Computed values

Task: estimate the r2SCAN+rVV10 result for the reaction N-H* + BMe3 → N-BMe2* + CH4 (first ligand exchange) on (0001)-oriented beta-Si3N4 with surface concentrations of 6.0 NH2/nm2 and 6.0 NH/nm2 (slab area 1.50 nm² per cell).
Answer: saddle-point distance R(H···C) of the bond formed in the reaction 1.38 Å, saddle-point distance R(B···N) of the bond formed in the reaction 1.60 Å, TS bond length of the scissile N-H bond 1.33 Å, TS bond length of the scissile B-C bond 1.89 Å and transition-state ν_imag (lower bound) 1361 cm⁻¹